Calculated properties

bare Mo(110), H2 adsorbed on a full inhibitor layer of HCOOH (bound by HCOOH → CHO2* + ½ H2; 7.2 per nm²), 1.54 nm² cell by r²SCAN+rVV10 (remark: this method missed its lab check on layers' densities and losses) => non-dissociative adsorption energy (negative if bound) -0.10 eV
bare Ru(10-10) slab, reaction C5H14NSi* → CH2* + C4H12NSi* at a full inhibitor layer of (dimethylamino)trimethylsilane (bound by SiMe3(NMe2) → SiC5H14N* + ½ H2; 2.2 per nm²), 0.92 nm² periodic slab model by transition-state theory on optB88-vdW//r²SCAN+rVV10 (remark: r2SCAN+rVV10 missed its lab check on layers' densities and losses; its electronic state is in doubt; r2SCAN+rVV10's magnetism here may be an artefact; with estimated vibrations) => activation energy of the forward reaction from the local Arrhenius slope at 250 °C 0.27 eV, log10(kf/s⁻¹) at 250 °C 9.8, log10(r_fwd / s⁻¹) per site at 250 °C, reverse reaction neglected 9.8